Calculated properties

HSE06 hybrid DFT run on amorphous SiO2 on amorphous InGaZnO4 (model 2), added F atom (bonded to 2 In at 2.10 to 2.24 Å with an angle of 111°; 0.9 Å into the amorphous InGaZnO4 from the interface) at an O vacancy with added 2 F (charge 0; at the interface) in a stack (remark: one small model of the interface) finished: F IAO charge (ground state) = -0.55 e
HSE06 hybrid DFT run on layer of (100)-oriented o-Hf₀.₅Zr₀.₅O₂ with an amorphous SiO₂ underlayer, added F atom (bonded to 1 Zr at 2.07 Å and 1 Hf at 2.08 Å with an angle of 116°; 0.2 Å into the orthorhombic Hf0.5Zr0.5O2 from the interface) at an O vacancy with added 2 F (charge +1; spin moment 1 μB; at the interface) in a stack (remark: one small model of the interface; the alloy is an ordered stand-in) finished: F IAO charge (ground state) = -0.47 e
HSE06 hybrid DFT run on HfO₂ on Si(001) with a nitrided SiO₂ interfacial layer, added F atom (bonded to 1 Si at 1.60 Å; 0.9 Å into the amorphous SiO2 from the Si/SiO2 interface at the channel's lower face) at a Si dangling bond (backed by two Si and one O) with added F (charge 0; 0.2 Å into the amorphous SiO2 from the Si/SiO2 interface at the channel's lower face) in a stack (remark: one small model of the interface) finished: F IAO charge (ground state) = -0.54 e
HSE06 hybrid DFT run on HfO2/SiO2 on Si0.5Ge0.5(001) strained to Si, added F atom (bonded to 1 Si at 1.60 Å; 0.9 Å into the amorphous SiO2 from the Si0.5Ge0.5/SiO2 interface at the channel's lower face) at a Si dangling bond (backed by one Ge, one O and one Si) with added F (charge 0; 0.2 Å into the amorphous SiO2 from the Si0.5Ge0.5/SiO2 interface at the channel's lower face) in a stack (remark: one small model of the interface; the alloy is an ordered stand-in) finished: F IAO charge (ground state) = -0.54 e
HSE06 on HSE06+D3(BJ) geometries run on amorphous HfO2 on monolayer WSe2, added F atom (bonded to 1 Hf at 1.91 Å; at the interface) at a Se vacancy with added 2 F (charge -2; 1.2 Å into the monolayer WSe2 from the interface) in a stack (remark: one small model of the interface) finished: F IAO charge (ground state) = -0.51 e
HSE06 hybrid DFT run on HfO2 on Ge(001), added F atom (bonded to 1 Ge at 1.82 Å and 1 Hf at 2.43 Å with an angle of 156°; 0.7 Å into the amorphous HfO2 from the interface) at a Ge dangling bond (backed by three Ge) with added F (charge 0; at the interface) in a stack (remark: one small model of the interface) finished: F IAO charge (ground state) = -0.50 e